Computed values

Crystal & Symmetry & Theory & net magnetic moment μ [Bohr magnetons per atom] \\
\hline
Ag2Re2TaTi2 & I4/mmm, no. 139 & r2SCAN meta-GGA & 0.00 \\
HfAlAcCaO6 & P2_1, no. 4 & r2SCAN meta-GGA & 0.00 \\
KBa2HfTaO7 & P4/nmm & r2SCAN meta-GGA & 0.00 \\
LaPaO4 & Fd-3m & r2SCAN meta-GGA & 0.00 \\